Simulation summary

PET-MAD (a learned potential) predicts that an O adlayer on a monolayer Pt film on Os(0001) under an imposed strain of +8% has a O adsorption energy at 1/4 ML of -2.26 eV, a O adsorption energy from 1/4 to 1/2 ML of -1.72 eV, a O adsorption energy from 1/2 to 1 ML of -0.696 eV and a upright O vibration at 1/4 ML of 355 cm⁻¹.
r²SCAN (VASP, relaxed) gives Ge hopping along O-Si⁴⁺-O at a Si(110)/SiO2 interface, model A (around 21: Si-O-Si 141° and 117°) at -0.1% strain with charge +1 a formation energy relative to the atom in crystalline Si and a host with the same charge of 4.43 eV and a migration barrier of 0.18 eV.